Calculated properties

isolated neutral Ne–Tc atom pair, lowest electronic state found, positive when Tc carries the partial positive charge / scalar-relativistic r2SCAN / net electric dipole at a pair distance of 1.1 Å: -2.90 D / net electric dipole at a pair distance of 1.2 Å: -2.66 D / net electric dipole at a pair distance of 1.3 Å: -2.18 D / net electric dipole at a pair distance of 1.4 Å: -1.74 D / net electric dipole at a pair distance of 1.5 Å: -1.37 D / net electric dipole at a pair distance of 1.6 Å: -1.07 D
isolated neutral N–La atom pair, lowest electronic state found, positive when La carries the partial positive charge / scalar-relativistic r2SCAN / net electric dipole at a pair distance of 0.5 Å: 1.75 D / net electric dipole at a pair distance of 0.6 Å: 3.22 D / net electric dipole at a pair distance of 0.7 Å: 3.25 D / net electric dipole at a pair distance of 0.8 Å: 1.46 D / net electric dipole at a pair distance of 0.9 Å: 2.29 D / net electric dipole at a pair distance of 1 Å: 2.58 D
gaseous Hf(NH2)3(NMe2), name: triamido(dimethylamido)hafnium / ωB97M-V without VV10//ωB97X-D3(BJ) / μ: 0.30 D
gaseous Ni(allyl)2, name: bis(allyl)nickel / ωB97M-V without VV10//ωB97X-D3(BJ) / μ: 0.00 D
gaseous InC7H17O2, the monomer of In2(mmp)2(Me)4, from the crystal with space group P21/c, 2 formula units per primitive cell / rev-vdW-DF2 / dipole moment μ: 3.45 D
gaseous PBr3 / PBE0-D3(BJ) / dipole moment: 0.32 D / HOMO energy level: -7.86 eV / computed HOMO–LUMO gap: 5.73 eV / zero-point energy (ZPE): 9.5 kJ mol⁻¹ / standard molar entropy at 298 K: 346 J/(mol K) / harmonic wavenumber of the most intense infrared absorption: 403 1/cm
gaseous cyclo[C(CH3)CH2CH2CH2CH] / PBE0-D3(BJ) / dipole moment μ: 0.27 D / HOMO energy level: -6.52 eV / computed HOMO-LUMO gap: 6.39 eV / zero-point energy (ZPE): 380.3 kJ mol⁻¹ / standard molar entropy at 298 K: 327 J/(mol K)
gaseous RhF(CO)3, name: tricarbonylfluororhodium / ωB97M-V without VV10//ωB97X-D3(BJ) / μ: 3.10 D
isolated neutral Ca–Ba atom pair, lowest electronic state found, positive when Ba carries the partial positive charge / scalar-relativistic r2SCAN / net electric dipole at a pair distance of 2.2 Å: 1.98 D / net electric dipole at a pair distance of 2.4 Å: 3.45 D / net electric dipole at a pair distance of 2.6 Å: 4.32 D / net electric dipole at a pair distance of 2.8 Å: 4.85 D / net electric dipole at a pair distance of 3 Å: 5.29 D / net electric dipole at a pair distance of 3.25 Å: 5.71 D
gaseous AsH2(NMe2) / PBE0-D3(BJ) / dipole moment: 0.80 D / HOMO energy level: -6.51 eV / computed HOMO–LUMO gap: 6.18 eV / zero-point energy (ZPE): 256.9 kJ mol⁻¹ / standard molar entropy at 298 K: 332 J/(mol K) / harmonic wavenumber of the most intense infrared absorption: 2066 1/cm
gaseous Ni(tmeda)(SiH3)Cl, tmeda: tetramethylethylenediamine / ωB97X-D3(BJ) / dipole moment μ: 9.54 D
gaseous Si3H8 / PBE0-D3(BJ) / dipole moment: 0.09 D / HOMO energy level: -8.02 eV / computed HOMO–LUMO gap: 7.62 eV / zero-point energy (ZPE): 173.0 kJ mol⁻¹ / standard molar entropy at 298 K: 343 J/(mol K) / harmonic wavenumber of the most intense infrared absorption: 2220 1/cm
isolated neutral Mg–Ag atom pair, lowest electronic state found, positive when Ag carries the partial positive charge / scalar-relativistic r2SCAN / net electric dipole at a pair distance of 1.8 Å: -0.50 D / net electric dipole at a pair distance of 2 Å: -0.58 D / net electric dipole at a pair distance of 2.2 Å: -0.69 D / net electric dipole at a pair distance of 2.4 Å: -0.85 D
gaseous Hf(OEt)3, name: triethoxohafnium / ωB97M-V without VV10//ωB97X-D3(BJ) / μ: 0.42 D
gaseous SnCl3(NSi2H6), name: trichloro(disilylamido)tin / ωB97M-V without VV10//ωB97X-D3(BJ) / μ: 1.53 D
gaseous MoF(OH)4 / PBE0-D3(BJ) / dipole moment: 1.12 D / HOMO energy level: -6.74 eV / computed HOMO–LUMO gap: 3.42 eV / zero-point energy (ZPE): 149.9 kJ mol⁻¹ / standard molar entropy at 298 K: 385 J/(mol K) / harmonic wavenumber of the most intense infrared absorption: 713 1/cm
gaseous Ir(C2H5)(acac)I(CO), acac: acetylacetonate / ωB97X-D3(BJ) / dipole moment μ: 6.50 D
gaseous RuI2(CO)3, name: tricarbonyldiiodoruthenium / ωB97M-V without VV10//ωB97X-D3(BJ) / μ: 0.50 D
isolated neutral Kr–Sn atom pair, lowest electronic state found, positive when Sn carries the partial positive charge / scalar-relativistic r2SCAN / net electric dipole at a pair distance of 0.3 Å: -2.47 D / net electric dipole at a pair distance of 0.35 Å: -4.82 D / net electric dipole at a pair distance of 0.4 Å: 1.73 D / net electric dipole at a pair distance of 0.45 Å: -3.80 D / net electric dipole at a pair distance of 0.5 Å: -1.97 D / net electric dipole at a pair distance of 0.6 Å: -2.63 D
gaseous OsCl, name: osmium monochloride / ωB97M-V without VV10//ωB97X-D3(BJ) / μ: 2.95 D
isolated neutral O–Zr atom pair, lowest electronic state found, positive when Zr carries the partial positive charge / scalar-relativistic r2SCAN / net electric dipole at a pair distance of 0.45 Å: 1.06 D / net electric dipole at a pair distance of 0.5 Å: 0.97 D / net electric dipole at a pair distance of 0.6 Å: 1.40 D / net electric dipole at a pair distance of 0.7 Å: 0.64 D / net electric dipole at a pair distance of 0.8 Å: -0.10 D / net electric dipole at a pair distance of 0.9 Å: -3.95 D
an isolated pair of neutral Kr and Cs atoms, lowest electronic state found, positive if the Cs end is positive / scalar-relativistic r2SCAN / net electric dipole at a pair distance of 3.5 Å: -1.57 D / net electric dipole at a pair distance of 3.75 Å: -1.45 D
gaseous SiH2(iBu), name: dihydrido(isobutyl)silicon / ωB97M-V without VV10//ωB97X-D3(BJ) / μ: 1.04 D
an isolated pair of neutral Kr and In atoms, lowest electronic state found, positive if the In end is positive / scalar-relativistic r2SCAN / net electric dipole at a pair distance of 2.2 Å: -3.77 D / net electric dipole at a pair distance of 2.4 Å: -3.05 D / net electric dipole at a pair distance of 2.6 Å: -2.38 D / net electric dipole at a pair distance of 2.8 Å: -1.80 D / net electric dipole at a pair distance of 3 Å: -1.33 D / net electric dipole at a pair distance of 3.25 Å: -0.89 D
gaseous GeCl4(PMe3), name: tetrachloro(trimethylphosphine)germanium / ωB97M-V without VV10//ωB97X-D3(BJ) / μ: 7.95 D
an isolated pair of neutral V and Mn atoms, lowest electronic state found, positive if the Mn end is positive / scalar-relativistic r2SCAN / net electric dipole at a pair distance of 0.2 Å: 0.87 D / net electric dipole at a pair distance of 0.25 Å: -1.19 D / net electric dipole at a pair distance of 0.3 Å: -1.31 D / net electric dipole at a pair distance of 0.35 Å: -1.39 D / net electric dipole at a pair distance of 0.4 Å: 0.12 D / net electric dipole at a pair distance of 0.45 Å: 1.26 D
gaseous Cu(NH2), name: amidocopper / ωB97M-V without VV10//ωB97X-D3(BJ) / μ: 3.16 D
gaseous Mo(MeCp)(CO)2(NO) / PBE0-D3(BJ) / dipole moment: 4.11 D / HOMO energy level: -6.32 eV / computed HOMO–LUMO gap: 4.58 eV / zero-point energy (ZPE): 361.5 kJ mol⁻¹ / standard molar entropy at 298 K: 477 J/(mol K) / harmonic wavenumber of the most intense infrared absorption: 1827 1/cm
gaseous Al(CH3)2Br / ωB97X-D3(BJ) / dipole moment μ: 2.30 D
isolated neutral Pd–Cd atom pair, lowest electronic state found, positive when Cd carries the partial positive charge / scalar-relativistic r2SCAN / net electric dipole at a pair distance of 0.35 Å: -0.38 D / net electric dipole at a pair distance of 0.4 Å: -0.97 D / net electric dipole at a pair distance of 0.45 Å: -1.14 D / net electric dipole at a pair distance of 0.5 Å: -1.31 D / net electric dipole at a pair distance of 0.6 Å: 0.79 D / net electric dipole at a pair distance of 0.7 Å: 0.45 D
gaseous TaClF4 / ωB97X-D3(BJ) / dipole moment μ: 0.63 D
gaseous BeCl2 / PBE0-D3(BJ) / dipole moment: 0.00 D / HOMO energy level: -9.59 eV / computed HOMO–LUMO gap: 8.92 eV / zero-point energy (ZPE): 12.0 kJ mol⁻¹ / standard molar entropy at 298 K: 252 J/(mol K) / harmonic wavenumber of the most intense infrared absorption: 1139 1/cm